Within MS-B86bl, a neutral vacant Nb site in Hf4NbC2N3 (space group I4mm) (50-atom supercell) is found to have an electronic DOS in a window of about ±0.4 eV centered on the Fermi energy of 0.242 states/eV per atom.

Ba at the K position in ordered Rb1.5K0.5CuP (space group Pm) (1/6 substitution) was studied in WC (remark: doubtful), where its net spin magnetic moment per cell equals 0.240 μB and its maximum local spin moment equals 0.038 μB.

PtAg(010) surface (space group Pmmn) (film thickness 7.1 Å) was studied in DFT-HSE06, where its electronic DOS in a window of about ±0.2 eV centered on the Fermi energy equals 0.458 states/eV per atom.

Within DFT (LDA), a two-dimensional structure of brucite-type H2CoO2 (1 monolayer) is found to have an electronic DOS in a window of about ±0.2 eV centered on the Fermi energy of 0.848 states/eV per atom, a DOS spin polarization near E_F of -99.84 % and a maximum local spin moment of 2.548 μB.

The (110) surface of CsKPdH2 (space group I4mm) (6.0 Å film) was studied in HLE17, where its electron affinity χ equals 1.38 eV.

Within DFT-PBEsol, Nb4VRu (space group P4/mmm) is found to have an E_f of -0.11 eV atom⁻¹.

Within SevenNet-0+D3(BJ) (machine-learned potential), ScBiSe3 (space group Cm) is found to have a K_0 of 31 GPa.

Within DFT-HSE06, Fr5HF4(001) surface (space group I4/m) (film thickness 12.3 Å) (remark: doubtful) is found to have an electron affinity χ of 0.57 eV.

Within DFT-r2SCAN, Sb at the S position (5-fold site) in CaScCuS3 (space group Cmcm) (1/18 substitution) is found to have a unit-cell edge length a of 3.744 Å, a cell length b of 12.63 Å, a c lattice constant of 9.829 Å and an average nearest-neighbor distance at the doped site of 2.536 Å.

The (001) surface of VAlF5 (space group Immm) (11.3 Å film) was studied in DFT-r2SCAN, where its maximum local spin moment equals 2.401 μB.

A two-dimensional structure of SnHgSe2 (space group R3m) (2-layer) was studied in rVV10 (remark: doubtful: the gap is so narrow that the bands may be crossed or inverted), where its calculated band gap equals 0.12 eV.

Within DFT (LDA), HfRhNiSn (space group F-43m) is found to have an electronic DOS in a window of about ±0.2 eV centered on the Fermi energy of 0.684 states/eV per atom and a mean magnitude of the group velocity on the Fermi surface of 3.323 10⁵ m/s.